Computed values

We ran r2SCAN+rVV10 on Tl2In2SeS3 (C2/c) and found that its crystallographic density Dx is 6.04 g/cc, its energy relative to competing phases is 34 meV/atom and its E_coh is 3.39 eV atom⁻¹.